Computed values

Formula & Symmetry & Case & Functional & Shear modulus μ [GPa] & Tensile modulus [GPa] \\
\hline
Ti$_{2}$Pd$_{3}$ & Cmcm, no. 63 & - & r²SCAN & 42 & 116 \\
Ti2ZnN & P63/mmc & - & GGA-PBEsol & 99 & 244 \\
NaRhSe$_{2}$ & R$\bar{3}$m, no. 166 & - & r²SCAN+rVV10 & 33 & 85 \\
LuTiSi & P4/nmm, no. 129 & - & r²SCAN & 64 & 159 \\
MnGe$_{2}$Se$_{4}$ & C2/m, no. 12 & - & r²SCAN+U+rVV10 & 16 & 42 \\
CrSO$_{4}$·3H$_{2}$O & Cc, no. 9 & - & r²SCAN+U & 17 & 46 \\
Rb$_{2}$O$_{2}$ & Immm, no. 71 & - & r²SCAN & 11 & 29 \\
Ta$_{4}$Co$_{4}$Si$_{7}$ & I4/mmm, no. 139 & - & r²SCAN & 141 & 354 \\
ErNi2B & Pnma & - & r²SCAN & 56 & 150 \\
ScZr$_{2}$N$_{3}$ & Immm, no. 71 & - & r²SCAN & 173 & 420 \\
Mg$_{3}$CdSe$_{4}$ & P$\bar{4}$3m, no. 215 & - & r²SCAN+rVV10 & 16 & 44 \\
Ca$_{2}$MgCu$_{2}$ & C2/c, no. 15 & - & r²SCAN+rVV10 & 19 & 50 \\
CaY2Pd2 & R-3 & no spin & r²SCAN+rVV10 & 16.6 & 45.8 \\
Ta$_{8}$Ru & I4/mmm, no. 139 & - & r²SCAN+rVV10 & 66 & 181 \\
TiTe & P63/mmc & - & r²SCAN & 44 & 107 \\
TcIr$_{3}$ & P6$_{3}$/mmc, no. 194 & - & r²SCAN & 177 & 459 \\
NiMnSc2O6 & P21/c & - & r²SCAN+U+rVV10 & 97 & 253 \\
LiNi2Ru2CuSi2 & P-4m2 & - & r²SCAN & 101 & 261 \\
SrPt$_{2}$O$_{4}$ & I4$_{1}$/a, no. 88 & - & r²SCAN & 34 & 94 \\
NaBa15Cu8O24 & C2 & - & r²SCAN+U & 38 & 98 \\
CrB-type YGe & Cmcm & - & r²SCAN+rVV10 & 62 & 150 \\
YTl$_{2}$ & Cmmm, no. 65 & - & r²SCAN & 28 & 73 \\
YW$_{15}$Ru$_{48}$ & Fmm2, no. 42 & - & r²SCAN & 158 & 405 \\
Sc$_{7}$In$_{3}$N$_{2}$ & Cmmm, no. 65 & - & r²SCAN & 68 & 165 \\